Q: What does LAK on r2SCAN geometries give for V-doped Ge (Fd-3m, 3.4×10²⁰ cm⁻³, 0.781 at.% substitutional V) (neutral dopants on a regular lattice, r2SCAN cell of the dopant-free crystal, SOC off, L valley used for the CBM) (remark: the same calculation in HSE06 missed its lab check)?
A: The calculated carrier-induced bandgap shift at matched hole density (undoped host, uniform neutralising background) is 0.002 eV, the optical band gap widening (undoped host, same hole concentration, jellium background) is 0.402 eV, the optical effective mass m*_opt of the dopant-free host with as many holes and a uniform neutralizing background is 0.279 m_0 and the unscreened ħω_p (undoped host, same hole concentration in jellium) is 1.30 eV.

Q: What does DFT (r2SCAN) give for AlAs (F-43m) at 6.25% Si occupancy of the Al site (1.4×10²¹ Si atoms per cm³) (periodic dopants in charge state q = 0, undoped lattice parameters from r2SCAN, w/o SOC) (remark: the same calculation in HSE06 missed its lab check)?
A: The calculated ΔEg (undoped host, same electron density, jellium background) is -0.020 eV, the m*_opt (undoped host + jellium, same electron concentration) is 0.438 m_0 and the intraband plasma frequency of the pure host at equal electron doping with a homogeneous neutralizing background is 2.07 eV.

Q: What does HSE06 on r2SCAN geometries give for substitutionally F-doped Zn2SnO4 (P4122) (6.25% of O sites, 3.1×10²¹ cm⁻³) (periodic array of neutral dopants, site beside 3 Zn and 1 Sn, at the undoped r2SCAN lattice, site symmetry 1, no SOC) (remark: this method missed its lab check; another form is close in energy, and other methods may prefer it)?
A: The calculated ΔEg (undoped host, same electron density, jellium background) is -0.291 eV, the optical band gap widening (undoped host, same electron concentration, jellium background) is 1.766 eV, the m*_opt (undoped host + jellium, same electron concentration) is 0.539 m_0 and the intraband plasma frequency of the pure host at equal electron doping with a homogeneous neutralizing background is 2.81 eV.

Task: estimate the DFT (r2SCAN) result for BAs (F-43m) with Si on 6.25% of the B sites (2.3×10²¹ cm⁻³) (periodic array of neutral dopants, at the undoped r2SCAN lattice, no spin-orbit coupling) (remark: the same calculation in HSE06 missed its lab check).
Answer: calculated ΔEg (undoped host, same electron density, jellium background) -0.019 eV, m*_opt (undoped host + jellium, same electron concentration) 0.404 m_0 and intraband plasma frequency of the pure host at equal electron doping with a homogeneous neutralizing background 2.79 eV

Task: estimate the HSE06 on r2SCAN geometries result for GaAs (F-43m) at 6.25% Hg occupancy of the Ga site (1.4×10²¹ Hg atoms per cm³) (periodic dopants in charge state q = 0, undoped lattice parameters from r2SCAN, w/o SOC) (remark: this method missed its lab check).
Answer: calculated carrier-induced bandgap shift at matched hole density (undoped host, uniform neutralising background) -0.024 eV, optical band gap widening (undoped host, same hole concentration, jellium background) 0.633 eV, optical effective mass m*_opt of the dopant-free host with as many holes and a uniform neutralizing background 0.429 m_0 and unscreened ħω_p (undoped host, same hole concentration in jellium) 2.10 eV

Q: What does DFT (r2SCAN) give for AlAs (F-43m) with Ge on 3.12% of the As sites (6.8×10²⁰ cm⁻³) (periodic array of neutral dopants, at the undoped r2SCAN lattice, no spin-orbit coupling) (remark: the same calculation in HSE06 missed its lab check)?
A: The calculated carrier-induced bandgap shift at matched hole density (undoped host, uniform neutralising background) is 0.025 eV, the optical effective mass m*_opt of the dopant-free host with as many holes and a uniform neutralizing background is 0.554 m_0 and the unscreened ħω_p (undoped host, same hole concentration in jellium) is 1.30 eV.

Task: estimate the DFT (r2SCAN) result for GaSb (F-43m) at 6.25% Zn occupancy of the Ga site (1.1×10²¹ Zn atoms per cm³) (neutral dopant repeated periodically, cell clamped at the dopant-free r2SCAN+rVV10 lattice, SO coupling ignored) (remark: the same calculation in HSE06 missed its lab check).
Answer: calculated carrier-induced bandgap shift at matched hole density (undoped host, uniform neutralising background) 0.001 eV, optical band gap widening (undoped host, same hole concentration, jellium background) 0.710 eV, optical effective mass m*_opt of the dopant-free host with as many holes and a uniform neutralizing background 0.350 m_0 and unscreened ħω_p (undoped host, same hole concentration in jellium) 2.08 eV

Q: What does DFT (r2SCAN) give for MgZnO2 (Pmc2₁) with 6.25% In substitution for Zn (1.3×10²¹ cm⁻³) (ordered alloy, neutral dopants in a periodic supercell, undoped r2SCAN lattice parameters, without SOC) (remark: the same calculation in HSE06 missed its lab check)?
A: The calculated ΔEg (undoped host, same electron density, jellium background) is -0.030 eV, the optical band gap widening (undoped host, same electron concentration, jellium background) is 1.085 eV, the m*_opt (undoped host + jellium, same electron concentration) is 0.505 m_0 and the intraband plasma frequency of the pure host at equal electron doping with a homogeneous neutralizing background is 1.90 eV.

Task: estimate the LAK on r2SCAN geometries result for S-doped BP (F-43m, 6.7×10²⁰ cm⁻³, 1.56% of P sites substituted) (periodic dopants in charge state q = 0, undoped lattice parameters from r2SCAN, w/o SOC) (remark: the same calculation in HSE06 missed its lab check).
Answer: calculated ΔEg (undoped host, same electron density, jellium background) -0.005 eV, m*_opt (undoped host + jellium, same electron concentration) 0.378 m_0 and intraband plasma frequency of the pure host at equal electron doping with a homogeneous neutralizing background 1.56 eV

Task: estimate the DFT (r2SCAN) result for Zn-substituted InAlP2 (P-4m2, 12.5% of the Al sublattice, dopant concentration 1.4×10²¹ cm⁻³) (ordered alloy, neutral dopants in a periodic supercell, undoped r2SCAN lattice parameters, without SOC) (remark: the same calculation in HSE06 missed its lab check).
Answer: calculated carrier-induced bandgap shift at matched hole density (undoped host, uniform neutralising background) 0.054 eV, optical effective mass m*_opt of the dopant-free host with as many holes and a uniform neutralizing background 0.702 m_0 and unscreened ħω_p (undoped host, same hole concentration in jellium) 1.63 eV

Task: estimate the HSE06 on r2SCAN geometries result for SiGe (F-43m) at 6.25% Be occupancy of the Ge site (1.5×10²¹ Be atoms per cm³) (ordered alloy, neutral dopants in a periodic supercell, undoped r2SCAN lattice parameters, without SOC) (remark: this method missed its lab check).
Answer: calculated carrier-induced bandgap shift at matched hole density (undoped host, uniform neutralising background) 0.004 eV, optical effective mass m*_opt of the dopant-free host with as many holes and a uniform neutralizing background 0.387 m_0 and unscreened ħω_p (undoped host, same hole concentration in jellium) 3.23 eV